{"formula": "interstitial O atom at the asymmetric Σ75 interface joining (3 -4 0) and (2 -11 10) faces of fcc Ir grains, 52.2° misorientation", "case": "site ranked 68 of 132 from the most stable by a learned potential, 0.9 solute atoms per nm²", "xc": "r2SCAN meta-GGA", "d_min(O-Ir) [Å]": 1.97, "oxygen solute charge by Bader partitioning [e]": -0.94, "atomic volume of the O solute (Voronoi) [Å³]": 11.1}